Simulation summary

Formula  Symmetry  Case  Functional  Remark  Result
wurtzite AlN  P63mc  Ca on Al's site next to a vacancy of N, net spin 0 μB at charge +2 and 1 μB at charge +1  DD-r²SCAN + one-dimensional multiphonon theory with HSE06 coupling  such values missed their lab check badly, and real capture can be far faster  hole trapping cross-section at 300 K, direct multiphonon mechanism, trap charge +1 before capture 2.1e-20 cm²
amorphous InGaZnO4 of low density (5.24 g/cm³)  -  O atom (bonded to 2 In and 2 Zn; 2.69 Å from the defect) at an O vacancy with one H 2.4 Å away (charge -1; as H on metal; the missing O was bonded to 1 Ga and 2 Zn; the metals nearest to the vacant site are Zn at 1.5 Å, Ga at 1.6 Å, Zn at 1.6 Å, Zn at 3.5 Å and Ga at 3.6 Å)  DFT (r2SCAN)  such values missed their lab check; a learned potential made the glass; metals trap two of the electrons, and in HSE06 such forms are almost never as stable as charge +1  oxygen-17 quadrupolar coupling C_Q -1.54 MHz; asymmetry η_Q of the quadrupole coupling tensor 0.85
bare GaAs(110)  -  F atom (bonded to C; F-C 1.37 Å; one of 4 alike) of intact adsorbed hexafluorobutadiene, coverage 0.74 per nm²  r²SCAN on r²SCAN+rVV10 geometries  -  net Bader charge of the fluorine atom in the ground state -0.66 e; Bader charge on F in the core-hole state, including the charge of the hole 0.04 e; extra electrons in the adsorbate's Bader volumes with the core hole relative to the ground state (overestimate of charge transfer) 0.32; range of initial-state F 1s core-level shifts among like atoms (max − min) 0.07 eV
amorphous InGaZnO_x (In/Ga/Zn molar ratio 2/1/3)  -  O atom (bonded to 1 In, 2 Ga and 1 Zn at 1.83 to 2.40 Å), defect-free, quenched sample 6  LAK on r²SCAN geometries  such values missed their lab check; a learned potential made the glass  oxygen-17 quadrupolar coupling C_Q 3.03 MHz
diamond-cubic Ge  Fd3̄m, No. 227  substitutional Cr (Cr_{Ge}), at the measured lattice, charge -1, spin 3/2, about C3v symmetry, nucleus: Ge with 4 Ge at 2.43 to 2.46 Å, 3.96 Å from the atom with the most spin, mean of 3 alike  PBEsol on HSE06 geometries  may be spin-contaminated; sensitive to the k-mesh  spin density integrated over the atom's Voronoi cell 0.001 electrons
F⁻ cleavage of the Si-O bond in Si(CH₂OH)(OH)₂-OSiH₃, a cluster model of a low-k film or silane monolayer, in aqueous solution  -  3 further explicit waters, etchant at 1 mol/L, associative path  r²SCAN-D4/SMD//B3LYP-D4  this method missed its lab check  Gibbs free energy of the reactant complex relative to the separated reactants at 25 °C 2.6 kJ/mol; ΔG of TS1 for Si-F bond formation at 25 °C with respect to the separate reactants 24.7 kJ/mol; G_rel of the intermediate (adduct, 25 °C, separated reactants as reference) 14.1 kJ/mol; G_rel(TS2) at 25 °C (Si–O bond rupture, isolated reactants = 0) 43.2 kJ/mol; G_rel of the product complex (25 °C, reference: infinitely separated reactants) 13.9 kJ/mol
wurtzite GaN  P6₃mc, No. 186  S substituting for N next to Ca substituting for Ga (S_{N}–Ca_{Ga}), charge +1, spin 1/2, about Cs symmetry, nucleus: N with 3 Ga at 1.95 to 2.02 Å and 1 Ca at 2.22 Å, with the most spin  r²SCAN on HSE06 geometries  in a test radical the isotropic part was over 25% off the all-electron value  ¹⁴N Fermi contact hyperfine constant 44.0 MHz; dipolar hyperfine coupling T of ¹⁴N (A∥ = A_iso + 2T) 30.9 MHz
fluorinated bixbyite Y2O3(111), with 9.3 F per nm²  -  etch step *YF3 + *O + HF(g) + H2O(g) → *YF3-F + *O-H + H2O(g) (HF splitting its H-F bond over YF3 and O, with H2O as the proton's relay), 1.94 nm² cell  transition-state theory on r²SCAN+rVV10  not checked against measurements; the products lie above the transition state; the surface has many forms, and lower ones may exist  log10 of the elementary-step rate constant in s⁻¹ from the adsorbed state at T = 25 °C -1.3; log10 of the elementary-step rate constant in s⁻¹ from the adsorbed state at T = 250 °C 4.5; log10 of the elementary-step rate constant in s⁻¹ from the adsorbed state at T = 600 °C 7.7